{"formula": "ordered Sr0.5Ca0.5SiN", "sg": "P2_1/m, No. 11", "xc": "r²SCAN", "mean atomic volume [A^3/atom]": 16.8}
{"formula": "Ti2AgCu3", "sg": "P3m1", "case": "(11-20) surface, 4.0 Å film", "xc": "r²SCAN", "density of states N(E) averaged over approximately EF ± 0.2 eV [states/eV per atom]": 0.885}
{"formula": "CoNi3", "sg": "P4/mmm", "case": "(110) surface, 3.5 Å film", "xc": "r²SCAN", "remark": "doubtful: it includes the strain energy of another functional's geometry", "surface energy σ [J/m^2]": 2.49}
{"formula": "V3WAl2C2 (vanadium tungsten aluminum carbide)", "sg": "P3m1, No. 156", "case": "neutral tungsten vacancy (Vac_W), 32-atom cell", "xc": "r²SCAN+SOC", "density of states N(E) averaged over approximately EF ± 0.4 eV [states/eV per atom]": 0.499}
{"formula": "Nb2Te (niobium telluride)", "sg": "C2/m, No. 12", "case": "(1 1 0) facet, 10.2 Å film", "xc": "HISS", "calculated band gap [eV]": 0.00}
{"formula": "ordered Ta0.5Nb0.5SiP", "sg": "P4mm, No. 99", "xc": "GGA-PBEsol", "density of states N(E) averaged over approximately EF ± 0.4 eV [states/eV per atom]": 0.228}
{"formula": "L12 VPd3", "case": "magnesium-for-palladium substitution (Mg_Pd), 1 in 24", "xc": "GGA-PBEsol", "remark": "doubtful", "total spin magnetic moment of the cell [Bohr magnetons]": 11.1}
{"formula": "RhPd3As8", "sg": "R-3", "case": "In substituting for Pd, 1 in 6", "xc": "MS0", "remark": "doubtful: it includes the strain energy of another functional's geometry", "ΔE_sub [eV]": 1.85}
{"formula": "CuCoAs", "sg": "P4/nmm", "case": "neutral As vacancy, 24-atom cell, from the pure elements", "xc": "DFT-LDA", "remark": "doubtful: it includes the strain energy of another functional's geometry", "formation enthalpy [eV]": 2.27}
{"formula": "CaCuO2 (calcium copper oxide)", "sg": "P4/mmm, No. 123", "case": "silver-for-calcium substitution (Ag_Ca), 1 in 8", "xc": "r²SCAN", "density of states N(E) averaged over approximately EF ± 0.4 eV [states/eV per atom]": 0.241}
{"formula": "intermetallic Y2ZnIn", "case": "(110)-oriented film, about 8 Å thick", "xc": "HSE", "work function Φ [eV]": 3.76}
{"formula": "gamma-PbGe4O9", "case": "neutral antisite lead on the germanium sublattice (Pb_Ge) (site 2 of 3), 28-atom cell, from the pure elements", "xc": "r²SCAN", "remark": "doubtful", "formation enthalpy [eV]": 3.43}
{"formula": "Rb2ThPbS4 (rubidium thorium lead sulfide)", "sg": "P2/m, No. 10", "case": "neutral antisite lead on the thorium sublattice (Pb_Th), 32-atom cell", "xc": "DD-r²SCANH", "remark": "doubtful", "total spin magnetic moment of the cell [Bohr magnetons]": 2}
{"formula": "intermetallic Zr3NiCu2Al3", "sg": "P-62m, No. 189", "case": "(10-10) facet, 11.2 Å film", "xc": "GGA-PBEsol", "density of states N(E) averaged over approximately EF ± 0.2 eV [states/eV per atom]": 0.740}
{"formula": "WTiSiGe3", "sg": "C2, No. 5", "case": "(1 0 0) facet, 6.3 Å film", "xc": "MGGAC", "work function Φ [eV]": 4.62}
{"formula": "intermetallic ScZrBi", "case": "(001)-oriented film, about 8 Å thick (on the ordered crystal's own axes)", "xc": "GGA-PBEsol", "density of states N(E) averaged over approximately EF ± 0.2 eV [states/eV per atom]": 0.859}
{"formula": "Na2ZrGe2SO6", "sg": "P1, No. 1", "case": "far pair", "xc": "DSH", "calculated widest gap in the density of states around EF [eV]": 6.309, "calculated ε(lowest unoccupied) − ε(highest occupied) [eV]": 6.309}
{"formula": "CaGeN", "sg": "P4/nmm, No. 129", "case": "neutral antisite germanium on the calcium sublattice (Ge_Ca), 24-atom cell, from the pure elements", "xc": "optB88-vdW", "remark": "doubtful: it includes the strain energy of another functional's geometry", "formation enthalpy [eV]": 3.65}
{"formula": "WMo2Cr", "sg": "P4mm", "case": "(110) surface, 6.5 Å film", "xc": "r²SCAN", "mean nearest-neighbour distance [Å]": 2.567, "film thickness (nucleus to nucleus) [Å]": 4.360, "shortest interatomic distance [Å]": 2.490}
{"formula": "ordered Ta0.75Nb0.25CoP", "sg": "Pm, No. 6", "xc": "SOGGA11", "calculated band gap [eV]": 0.00}
{"formula": "Ag5SF4", "sg": "I4/m, No. 87", "case": "(1 0 0) facet, 7.8 Å film", "xc": "GGA-PBEsol", "surface energy σ [J/m^2]": 0.41}
{"formula": "Zn3SeTe2", "sg": "Pmm2", "case": "Sb substituting for Te (site 2 of 3), 1 in 8", "xc": "r²SCAN", "unit cell dimension a [Å]": 4.162, "unit-cell edge length b [Å]": 12.69, "c-axis lattice parameter [Å]": 6.007, "average distance from the impurity site to the 4 nearest atoms [Å]": 2.599, "ΔV/V (per-atom volumes) [%]": -0.366}
{"formula": "CaLaPd4Ge2 (calcium lanthanum palladium germanide)", "sg": "P-6m2, No. 187", "case": "(11-20) facet, 6.5 Å film", "xc": "HSE", "work function Φ [eV]": 3.47}
{"formula": "intermetallic WMo2Co2", "sg": "I4mm, No. 107", "case": "(1 0 0) facet, 10.8 Å film", "xc": "r²SCAN+rVV10", "calculated band gap [eV]": 0.00}